Relaxed structures from a DFT study of Si on Hf's site next to interstitial H in HfO2 (P21/c)

They can include metastable forms and reference structures, such as a clean host or a free molecule. Learned potentials proposed many of the starting structures, and made any amorphous part.

A periodic cell (HHf47O96Si, charge -1), relaxed in HSE06:
145
Lattice="-4.2489 10.3633 -5.2169 4.2489 10.3633 5.2169 11.0918 -5.1816 -5.2374" pbc="T T T"
Hf 7.715 5.404 -8.949
O 6.171 6.515 -7.968
O 6.659 3.846 -7.703
O 6.637 9.023 -7.738
O 8.509 0.936 -7.107
O 3.37 6.056 -7.032
O 8.487 6.056 -7.043
O 8.462 11.226 -7.038
Hf 5.091 4.954 -6.764
Hf 5.085 10.152 -6.762
Hf 7.293 2.379 -6.31
Hf 2.198 7.55 -6.315
Hf 7.323 7.568 -6.331
O -1.101 8.507 -6.053
O 8.992 -1.675 -6.029
O 3.912 3.455 -6.027
O 9.009 3.476 -6.03
O 3.902 8.651 -6.034
O 9.033 8.655 -6.034
O 10.844 -3.852 -5.377
O 10.834 1.263 -5.356
O 5.745 6.445 -5.362
O 10.847 6.428 -5.355
O 5.727 1.252 -5.31
O 0.64 6.423 -5.327
O 0.631 11.619 -5.339
O 5.71 11.621 -5.348
O 10.674 11.461 -5.165
O 6.211 3.925 -5.11
O 1.104 9.116 -5.088
O 6.223 9.115 -5.134
O 11.18 14.43 -5.047
O 8.05 1.701 -4.439
O 2.933 6.913 -4.423
O 8.049 6.901 -4.439
O -2.17 12.063 -4.439
O 2.936 12.094 -4.425
O 7.996 12.114 -4.409
Hf 9.775 -2.371 -4.164
Hf 4.662 7.99 -4.157
Hf 9.762 7.994 -4.165
Hf 9.795 13.154 -4.181
Hf 4.643 2.8 -4.141
Hf 9.763 2.803 -4.15
Hf -0.358 8.017 -4.054
Hf -0.483 13.176 -4.125
Hf 4.652 13.18 -4.137
Hf 6.871 0.207 -3.703
Hf 11.992 0.211 -3.71
Hf 1.771 5.393 -3.695
Hf 6.872 5.399 -3.72
Hf 11.985 5.391 -3.701
Hf 1.776 10.604 -3.692
Hf 6.875 10.586 -3.716
Hf 11.916 10.557 -3.706
Hf 6.895 15.756 -3.711
O 8.579 -0.875 -3.422
O 3.484 4.324 -3.428
O 8.575 4.3 -3.425
O -1.634 9.456 -3.431
O 3.476 9.489 -3.423
O 8.587 9.492 -3.416
O 3.47 14.67 -3.386
O 8.577 14.662 -3.406
O 5.309 6.512 -2.76
O 5.288 1.319 -2.714
O 10.408 1.328 -2.742
O 0.21 6.536 -2.713
O 10.409 6.527 -2.735
O 0.19 11.692 -2.726
O 5.307 11.697 -2.732
O 10.407 11.708 -2.66
O 5.313 16.869 -2.729
O 5.785 -1.339 -2.497
O 5.783 3.837 -2.505
O 10.866 3.845 -2.505
O 0.675 3.891 -2.502
O 0.693 9.044 -2.479
O 5.787 9.02 -2.537
O 10.901 9.044 -2.516
O 0.686 14.199 -2.495
O 5.803 14.198 -2.501
O 2.489 0.829 -1.789
O 7.608 0.88 -1.82
O 7.613 6.049 -1.833
O 2.513 6.062 -1.817
O 12.736 6.068 -1.829
O 2.517 11.242 -1.822
O 7.602 11.208 -1.799
O 2.547 16.439 -1.796
Hf 4.224 -0.191 -1.552
Hf -0.907 4.977 -1.533
Hf 4.224 4.97 -1.536
Hf 9.326 4.97 -1.538
Hf 4.23 10.139 -1.537
Hf 9.328 10.15 -1.524
Hf -0.905 10.152 -1.516
Hf 4.278 15.282 -1.531
Hf -0.859 15.391 -1.514
H 0.74 18.075 -1.277
Hf 1.319 2.382 -1.102
Hf 6.437 2.381 -1.09
Hf 11.548 2.373 -1.099
Hf 11.556 7.549 -1.105
Hf 1.342 7.556 -1.053
Hf 6.442 7.562 -1.115
Hf 1.323 12.738 -1.087
Hf 6.451 12.717 -1.079
Si 2.024 17.681 -0.879
O 13.242 3.447 -0.822
O 3.051 3.462 -0.817
O 8.142 3.477 -0.801
O 8.171 8.625 -0.815
O 3.04 8.661 -0.787
O 3.051 13.831 -0.808
O 4.899 6.445 -0.177
O 9.99 6.441 -0.128
O 4.87 11.606 -0.12
O 5.387 9.093 0.043
O 0.238 3.94 0.099
O 5.344 3.933 0.11
O 10.451 3.934 0.104
O 0.222 9.103 0.113
O 10.464 9.106 0.103
O 0.286 14.23 0.117
O 5.366 14.278 0.105
O 2.156 17.194 0.697
O 2.056 6.886 0.789
O 7.181 6.894 0.794
O 12.303 6.901 0.779
O 2.087 12.055 0.789
O 7.176 12.104 0.809
Hf 3.805 7.989 1.108
Hf 8.893 7.977 1.073
Hf 3.776 13.177 1.087
Hf 5.959 5.409 1.498
Hf 5.971 10.546 1.514
O 2.56 4.252 1.819
O 2.491 9.404 1.837
O 7.733 9.498 1.793
O 2.595 14.666 1.808
O 4.323 6.363 2.317
O 4.809 9.183 2.53
O 4.45 11.764 2.495
Hf 3.374 10.109 3.693

A periodic cell (HHf47O96Si, charge +1), relaxed in HSE06:
145
Lattice="-4.2489 10.3633 -5.2169 4.2489 10.3633 5.2169 11.0918 -5.1816 -5.2374" pbc="T T T"
Si 8.199 5.94 -8.47
O 6.609 6.38 -8.123
O 6.625 8.984 -7.723
O 6.518 3.695 -7.648
O 8.494 0.893 -7.061
O 3.436 6.111 -7.081
O 8.498 11.269 -7.063
O 8.715 6.324 -6.964
Hf 5.102 4.9 -6.758
Hf 5.074 10.156 -6.774
Hf 7.296 2.355 -6.314
Hf 2.211 7.56 -6.326
Hf 7.295 7.667 -6.225
O 9.001 -1.679 -6.021
O 3.889 3.496 -5.993
O 8.998 3.519 -6.028
O -1.242 8.673 -5.993
O 3.898 8.669 -6.011
O 8.979 8.762 -5.933
O 10.771 -3.803 -5.535
O 10.843 1.279 -5.362
O 5.761 6.457 -5.423
O 5.754 11.627 -5.353
O 10.869 11.614 -5.365
O 5.74 1.258 -5.337
O 10.867 6.43 -5.322
O 0.587 6.481 -5.323
O 0.607 11.636 -5.329
O 6.211 3.929 -5.076
O 1.088 9.116 -5.116
O 6.206 9.119 -5.1
O 2.938 6.871 -4.45
H -3.241 9.281 -4.511
O 8.061 1.714 -4.418
O 8.054 6.905 -4.406
O 2.936 12.073 -4.428
O 8.059 12.071 -4.428
O -2.267 12.146 -4.324
Hf 9.821 -2.416 -4.212
Hf -0.471 7.953 -4.189
Hf 4.663 13.167 -4.153
Hf 4.654 2.801 -4.123
Hf 9.76 2.803 -4.139
Hf 4.63 7.987 -4.138
Hf 9.774 8.004 -4.11
Hf -0.428 13.209 -4.119
Hf 9.76 13.163 -4.093
Hf 6.891 0.198 -3.708
Hf 11.988 0.226 -3.716
Hf 1.761 5.389 -3.696
Hf 6.877 5.394 -3.7
Hf 11.992 5.403 -3.7
Hf 1.751 10.594 -3.716
Hf 6.875 10.59 -3.692
Hf 11.985 10.571 -3.72
Hf 6.884 15.768 -3.706
O 8.599 -0.896 -3.43
O 3.454 4.281 -3.384
O 8.591 4.31 -3.412
O 3.432 9.458 -3.404
O 8.56 9.459 -3.371
O -2.028 9.734 -3.403
O 3.485 14.671 -3.422
O 8.564 14.657 -3.408
O 5.302 6.506 -2.759
O 10.41 11.612 -2.755
O 5.309 1.326 -2.724
O 10.428 1.327 -2.744
O 0.198 6.512 -2.739
O 10.411 6.512 -2.721
O 0.183 11.697 -2.73
O 5.299 11.692 -2.741
O 5.318 16.873 -2.714
O 0.508 9.027 -2.555
O 5.787 -1.336 -2.505
O 0.665 3.837 -2.503
O 5.778 3.845 -2.487
O 10.906 3.845 -2.514
O 5.763 9.027 -2.505
O 10.907 9.017 -2.509
O 0.674 14.214 -2.5
O 5.795 14.209 -2.51
O 2.499 0.884 -1.801
O 7.617 0.872 -1.824
O 7.61 6.048 -1.805
O 2.502 6.059 -1.822
O 12.724 6.066 -1.847
O 2.473 11.214 -1.816
O 7.624 11.256 -1.82
O 2.514 16.409 -1.816
Hf 4.214 -0.204 -1.533
Hf -0.901 4.975 -1.528
Hf 4.208 4.954 -1.522
Hf 9.336 4.968 -1.53
Hf 4.208 10.146 -1.533
Hf 9.332 10.144 -1.526
Hf -0.894 15.343 -1.514
Hf 4.23 15.323 -1.543
Hf -0.84 10.141 -1.442
Hf 1.293 2.371 -1.121
Hf 6.443 2.373 -1.1
Hf 11.58 2.392 -1.092
Hf 1.319 7.543 -1.098
Hf 6.438 7.557 -1.1
Hf 11.555 7.56 -1.091
Hf 1.335 12.743 -1.084
Hf 6.44 12.739 -1.096
Hf 1.32 17.889 -1.142
O 3.027 3.466 -0.754
O 8.157 3.458 -0.813
O 13.308 3.489 -0.782
O 3.013 8.653 -0.809
O 8.14 8.653 -0.787
O 3.049 13.819 -0.825
O 4.875 6.439 -0.134
O 9.997 6.445 -0.11
O 4.878 11.627 -0.149
O 5.359 3.927 0.116
O 10.472 3.931 0.096
O 0.246 3.958 0.105
O 0.253 9.104 0.106
O 5.334 9.108 0.102
O 10.465 9.101 0.102
O 0.247 14.273 0.115
O 5.351 14.313 0.095
O 0.265 19.406 0.11
O 2.072 6.881 0.769
O 7.182 6.904 0.798
O 12.348 6.873 0.769
O 2.08 12.083 0.793
O 7.188 12.072 0.786
O 2.048 17.305 0.81
Hf 3.778 7.995 1.075
Hf 8.9 7.989 1.081
Hf 3.789 13.17 1.066
Hf 6.022 5.4 1.503
Hf 6.012 10.575 1.503
O 2.598 4.296 1.843
O 2.604 9.489 1.807
O 7.717 9.478 1.822
O 2.618 14.679 1.797
O 4.463 11.687 2.425
O 4.448 6.51 2.471
O 4.914 9.025 2.718
Hf 3.354 10.192 3.689

A periodic cell (HHf47O96Si, net moment 1 μB), relaxed in HSE06:
145
Lattice="-4.2489 10.3633 -5.2169 4.2489 10.3633 5.2169 11.0918 -5.1816 -5.2374" pbc="T T T"
Si 8.236 5.925 -8.481
O 6.642 6.356 -8.137
O 6.8 9.093 -7.778
O 6.516 3.697 -7.653
O 8.487 0.89 -7.061
O 3.394 6.088 -7.055
O 8.525 11.307 -7.083
O 8.723 6.314 -6.971
Hf 5.098 4.918 -6.763
Hf 5.098 10.076 -6.801
Hf 7.294 2.359 -6.318
Hf 2.196 7.557 -6.309
Hf 7.232 7.654 -6.283
O 8.996 -1.674 -6.004
O 3.895 3.495 -5.999
O 9.004 3.515 -6.038
O -1.246 8.666 -5.999
O 3.823 8.699 -5.96
O 8.963 8.769 -5.953
O 10.78 -3.813 -5.526
O 10.842 1.28 -5.366
O 5.727 6.429 -5.378
O 5.762 11.611 -5.359
O 10.866 11.609 -5.368
O 5.74 1.257 -5.341
O 10.872 6.431 -5.324
O 0.571 6.476 -5.318
O 0.618 11.635 -5.337
O 6.217 3.923 -5.082
O 1.062 9.119 -5.103
O 6.193 9.102 -5.106
H -3.245 9.274 -4.512
O 8.058 1.724 -4.419
O 2.918 6.874 -4.428
O 8.034 6.903 -4.433
O 2.94 12.072 -4.433
O 8.059 12.069 -4.433
O -2.242 12.142 -4.331
Hf -0.486 7.962 -4.175
Hf 4.669 13.163 -4.164
Hf 9.844 -2.436 -4.142
Hf 4.659 2.803 -4.127
Hf 9.761 2.804 -4.134
Hf 4.618 7.983 -4.138
Hf 9.744 8.003 -4.135
Hf -0.416 13.217 -4.127
Hf 9.753 13.165 -4.096
Hf 6.903 0.2 -3.7
Hf 11.986 0.228 -3.734
Hf 1.75 5.388 -3.693
Hf 6.871 5.402 -3.71
Hf 11.989 5.412 -3.696
Hf 1.754 10.595 -3.716
Hf 6.865 10.586 -3.709
Hf 11.976 10.565 -3.72
Hf 6.879 15.775 -3.706
O 8.621 -0.878 -3.443
O 3.456 4.283 -3.39
O 8.595 4.318 -3.42
O 3.427 9.46 -3.387
O 8.551 9.459 -3.376
O -1.983 9.719 -3.416
O 3.488 14.667 -3.427
O 8.562 14.666 -3.41
O 10.404 11.614 -2.759
O 5.311 1.323 -2.73
O 10.434 1.35 -2.747
O 0.193 6.516 -2.737
O 5.295 6.506 -2.744
O 10.407 6.518 -2.728
O 0.19 11.7 -2.733
O 5.298 11.69 -2.746
O 5.299 16.872 -2.722
O 5.781 -1.339 -2.503
O 0.661 3.837 -2.511
O 5.779 3.84 -2.492
O 10.909 3.859 -2.511
O 0.521 9.03 -2.542
O 5.762 9.027 -2.508
O 10.897 9.019 -2.511
O 0.687 14.215 -2.5
O 5.794 14.203 -2.513
O 2.499 0.883 -1.801
O 7.629 0.859 -1.827
O 2.497 6.048 -1.814
O 7.611 6.057 -1.813
O 12.725 6.075 -1.845
O 2.478 11.224 -1.817
O 7.621 11.257 -1.829
O 2.517 16.406 -1.818
Hf 4.211 -0.207 -1.531
Hf -0.909 4.962 -1.517
Hf 4.213 4.951 -1.525
Hf 9.339 4.978 -1.536
Hf 4.21 10.15 -1.533
Hf 9.331 10.143 -1.53
Hf -0.91 15.337 -1.522
Hf 4.234 15.324 -1.547
Hf -0.832 10.141 -1.435
Hf 1.285 2.376 -1.117
Hf 6.46 2.357 -1.112
Hf 11.573 2.383 -1.103
Hf 1.324 7.543 -1.097
Hf 6.434 7.557 -1.101
Hf 11.568 7.572 -1.081
Hf 1.333 12.749 -1.085
Hf 6.445 12.739 -1.101
Hf 1.317 17.882 -1.144
O 3.038 3.454 -0.768
O 8.163 3.459 -0.822
O 13.304 3.499 -0.777
O 3.019 8.66 -0.813
O 8.137 8.657 -0.788
O 3.048 13.824 -0.823
O 4.875 6.44 -0.133
O 9.995 6.45 -0.113
O 4.881 11.632 -0.149
O 5.369 3.93 0.109
O 10.471 3.934 0.095
O 0.262 3.951 0.084
O 0.255 9.107 0.114
O 5.338 9.113 0.102
O 10.463 9.104 0.106
O 0.241 14.268 0.114
O 5.352 14.312 0.092
O 0.265 19.396 0.11
O 2.081 6.91 0.76
O 7.183 6.904 0.793
O 12.34 6.876 0.785
O 2.083 12.085 0.791
O 7.191 12.072 0.783
O 2.041 17.301 0.81
Hf 3.778 8.001 1.076
Hf 8.901 7.991 1.081
Hf 3.789 13.173 1.064
Hf 6.023 5.4 1.501
Hf 6.012 10.579 1.507
O 2.644 4.333 1.805
O 2.607 9.5 1.807
O 7.713 9.478 1.821
O 2.611 14.674 1.801
O 4.463 11.693 2.426
O 4.462 6.521 2.467
O 4.914 9.032 2.724
Hf 3.352 10.196 3.695

A periodic cell (HHf47O96Si, charge +1), relaxed in HSE06:
145
Lattice="-4.2489 10.3633 -5.2169 4.2489 10.3633 5.2169 11.0918 -5.1816 -5.2374" pbc="T T T"
Hf 7.731 5.417 -8.934
O 6.173 6.514 -7.959
O 6.645 3.843 -7.7
O 6.641 9.037 -7.731
O 8.527 11.266 -7.064
O 8.487 0.867 -7.021
O 3.36 6.057 -7.039
O 8.493 6.06 -7.038
Hf 5.075 10.154 -6.751
Hf 5.092 4.972 -6.745
Hf 7.313 2.379 -6.32
Hf 2.187 7.543 -6.327
Hf 7.322 7.576 -6.328
O 8.994 -1.69 -5.989
O 3.906 3.475 -6.021
O 9.024 3.463 -6.029
O 3.875 8.665 -6.025
O 9.027 8.674 -6.045
O 10.842 -3.838 -5.372
O 5.74 1.264 -5.364
O 10.858 6.447 -5.358
O 5.736 6.452 -5.356
O 0.628 11.624 -5.355
O 10.842 1.261 -5.337
O 0.615 6.44 -5.343
O 5.741 11.631 -5.34
O 0.942 9.11 -5.166
O 6.22 3.932 -5.117
O 6.208 9.114 -5.127
O 11.2 14.441 -5.052
O 8.118 12.027 -4.478
O 8.038 1.726 -4.42
O 2.908 6.922 -4.427
O 8.05 6.899 -4.449
O -2.164 12.063 -4.441
O 2.928 12.09 -4.43
Hf 4.661 2.813 -4.156
Hf 4.648 7.99 -4.154
Hf 9.75 7.983 -4.171
Hf 9.783 13.237 -4.16
Hf 9.766 -2.371 -4.143
Hf 9.767 2.805 -4.143
Hf -0.405 7.995 -4.055
Hf -0.469 13.163 -4.143
Hf 4.64 13.183 -4.14
Hf 6.877 0.208 -3.715
Hf 11.985 0.215 -3.706
Hf 1.767 5.393 -3.698
Hf 6.877 5.403 -3.718
Hf 12.008 5.383 -3.704
Hf 1.753 10.596 -3.714
Hf 6.882 10.587 -3.724
Hf 6.867 15.76 -3.709
Hf 11.977 10.47 -3.625
O 8.574 -0.873 -3.409
O 3.479 4.311 -3.435
O 8.589 4.309 -3.422
O -1.66 9.436 -3.407
O 3.449 9.489 -3.432
O 8.576 9.463 -3.404
O 8.569 14.648 -3.4
O 3.46 14.678 -3.373
O 5.311 6.51 -2.763
O 10.444 11.681 -2.819
O 5.26 1.29 -2.726
O 10.425 1.329 -2.728
O 0.208 6.524 -2.699
O 10.432 6.512 -2.745
O 0.183 11.677 -2.739
O 5.314 11.702 -2.745
O 5.286 16.865 -2.729
O 5.761 -1.345 -2.508
O 5.786 3.825 -2.52
O 10.901 3.844 -2.513
O 0.679 3.863 -2.501
O 0.686 9.033 -2.507
O 5.771 9.031 -2.519
O 10.892 9.017 -2.498
O 0.676 14.18 -2.509
O 5.785 14.209 -2.5
O 2.477 0.832 -1.806
O 7.603 0.882 -1.825
O 2.511 6.052 -1.821
O 7.625 6.07 -1.835
O 12.738 6.065 -1.821
O 2.504 11.255 -1.845
O 7.628 11.253 -1.84
O 2.412 16.358 -1.722
Hf 4.203 -0.183 -1.581
Hf -0.842 15.373 -1.591
Hf -0.884 4.95 -1.488
Hf 4.223 4.966 -1.55
Hf 9.336 4.971 -1.546
Hf 4.212 10.142 -1.546
Hf 9.317 10.143 -1.537
Hf -0.9 10.154 -1.517
Hf 4.249 15.293 -1.517
Hf 1.325 2.385 -1.099
Hf 6.443 2.382 -1.097
Hf 11.558 2.369 -1.101
Hf 11.555 7.547 -1.086
Hf 1.333 7.552 -1.078
Hf 6.439 7.562 -1.116
Hf 1.326 12.729 -1.094
Hf 6.451 12.739 -1.11
O 3.05 3.459 -0.817
O 8.145 3.484 -0.8
O 13.241 3.481 -0.807
O 3.037 8.648 -0.812
O 8.138 8.671 -0.789
O 3.028 13.842 -0.774
O 2.655 18.769 -0.8
Si 1.787 17.382 -0.63
O 0.197 16.941 -0.284
O 4.893 6.451 -0.192
O 9.983 6.441 -0.124
O 4.879 11.627 -0.146
O 0.248 3.938 0.113
O 5.346 3.938 0.098
O 10.465 3.924 0.106
O 0.244 9.111 0.112
O 5.345 9.113 0.1
O 10.454 9.107 0.104
O 0.212 14.335 0.116
O 5.354 14.285 0.101
O 2.063 6.89 0.775
O 7.176 6.89 0.796
O 12.301 6.885 0.792
O 2.084 12.051 0.778
O 7.199 12.08 0.779
O 2.302 16.998 0.875
Hf 3.784 7.946 1.072
Hf 8.886 7.979 1.075
Hf 3.785 13.157 1.087
Hf 5.971 5.403 1.48
Hf 5.997 10.611 1.459
O 2.588 4.27 1.819
O 2.646 9.468 1.84
O 7.681 9.46 1.831
O 2.57 14.56 1.904
O 4.358 6.397 2.303
O 4.457 11.705 2.472
O 4.944 9.093 2.709
H 5.687 8.855 3.304
Hf 3.347 10.155 3.745

A periodic cell (HHf47O96Si, charge -1), relaxed in HSE06:
145
Lattice="-4.2489 10.3633 -5.2169 4.2489 10.3633 5.2169 11.0918 -5.1816 -5.2374" pbc="T T T"
Hf 7.719 5.409 -8.953
O 6.175 6.52 -7.973
O 6.663 3.851 -7.708
O 6.641 9.028 -7.743
O 8.513 0.94 -7.111
O 3.374 6.061 -7.036
O 8.491 6.061 -7.047
O 8.466 11.231 -7.042
Hf 5.095 4.959 -6.768
Hf 5.089 10.157 -6.766
Hf 7.297 2.384 -6.314
Hf 2.202 7.555 -6.32
Hf 7.327 7.572 -6.335
O -1.096 8.511 -6.057
O 8.996 -1.67 -6.033
O 3.916 3.46 -6.031
O 9.013 3.481 -6.034
O 3.906 8.655 -6.038
O 9.037 8.659 -6.038
O 10.848 -3.847 -5.381
O 10.838 1.267 -5.36
O 5.75 6.449 -5.366
O 10.85 6.433 -5.359
O 5.715 11.626 -5.352
O 5.731 1.257 -5.315
O 0.645 6.428 -5.331
O 0.635 11.624 -5.343
O 10.679 11.466 -5.169
O 6.215 3.929 -5.115
O 1.108 9.121 -5.092
O 6.227 9.12 -5.138
O 11.184 14.435 -5.051
O 8.054 1.706 -4.443
O 2.937 6.917 -4.427
O 8.053 6.905 -4.443
O -2.166 12.068 -4.443
O 2.94 12.098 -4.429
O 8 12.119 -4.413
Hf 9.779 -2.366 -4.168
Hf 9.767 2.808 -4.154
Hf 4.666 7.995 -4.162
Hf 9.766 7.999 -4.169
Hf 9.8 13.159 -4.185
Hf 4.647 2.804 -4.145
Hf -0.354 8.022 -4.058
Hf -0.479 13.181 -4.129
Hf 4.656 13.185 -4.142
Hf 6.875 0.212 -3.707
Hf 11.996 0.216 -3.714
Hf 1.775 5.398 -3.699
Hf 6.876 5.404 -3.724
Hf 11.989 5.395 -3.705
Hf 1.78 10.609 -3.696
Hf 6.879 10.591 -3.72
Hf 11.92 10.562 -3.71
Hf 6.899 15.76 -3.716
O 8.583 -0.87 -3.426
O 3.488 4.328 -3.432
O 8.579 4.305 -3.43
O -1.63 9.461 -3.435
O 3.48 9.494 -3.427
O 8.592 9.496 -3.42
O 3.474 14.675 -3.391
O 8.581 14.667 -3.41
O 5.313 6.516 -2.765
O 5.292 1.324 -2.718
O 10.412 1.333 -2.746
O 0.214 6.541 -2.717
O 10.413 6.531 -2.739
O 0.194 11.696 -2.73
O 5.311 11.702 -2.736
O 10.411 11.713 -2.664
O 5.317 16.873 -2.733
O 5.789 -1.334 -2.501
O 5.787 3.842 -2.509
O 10.87 3.849 -2.509
O 0.679 3.896 -2.506
O 0.697 9.049 -2.483
O 5.791 9.025 -2.541
O 10.905 9.048 -2.521
O 0.69 14.204 -2.499
O 5.807 14.203 -2.505
O 2.492 0.833 -1.793
O 7.612 0.884 -1.824
O 2.517 6.067 -1.822
O 7.617 6.054 -1.837
O 12.74 6.073 -1.833
O 2.521 11.247 -1.826
O 7.606 11.213 -1.803
O 2.551 16.443 -1.799
Hf 4.228 -0.186 -1.556
Hf -0.903 4.981 -1.537
Hf 4.229 4.974 -1.54
Hf 9.33 4.975 -1.543
Hf 4.234 10.143 -1.541
Hf -0.901 10.156 -1.52
Hf 9.332 10.154 -1.528
Hf 4.283 15.286 -1.535
Hf -0.855 15.395 -1.517
H 0.744 18.08 -1.282
Hf 1.323 2.387 -1.106
Hf 6.441 2.386 -1.094
Hf 11.552 2.378 -1.103
Hf 1.346 7.561 -1.057
Hf 6.446 7.566 -1.119
Hf 11.56 7.554 -1.109
Hf 1.327 12.742 -1.091
Hf 6.455 12.722 -1.083
Si 2.028 17.685 -0.883
O 3.055 3.467 -0.821
O 8.147 3.482 -0.805
O 13.246 3.452 -0.826
O 8.175 8.63 -0.819
O 3.044 8.666 -0.791
O 3.056 13.836 -0.812
O 4.903 6.45 -0.181
O 9.994 6.445 -0.132
O 4.874 11.611 -0.124
O 5.391 9.098 0.039
O 0.242 3.945 0.095
O 5.348 3.938 0.106
O 10.455 3.939 0.1
O 0.226 9.108 0.108
O 10.468 9.111 0.099
O 0.29 14.235 0.113
O 5.37 14.283 0.1
O 2.16 17.199 0.693
O 2.06 6.891 0.785
O 7.185 6.898 0.79
O 12.307 6.906 0.775
O 2.091 12.06 0.785
O 7.18 12.108 0.805
Hf 3.809 7.994 1.104
Hf 8.897 7.981 1.069
Hf 3.78 13.182 1.083
Hf 5.964 5.414 1.494
Hf 5.975 10.551 1.51
O 2.565 4.257 1.814
O 2.494 9.409 1.833
O 7.737 9.503 1.789
O 2.599 14.671 1.804
O 4.327 6.368 2.313
O 4.813 9.188 2.525
O 4.454 11.769 2.491
Hf 3.378 10.114 3.689
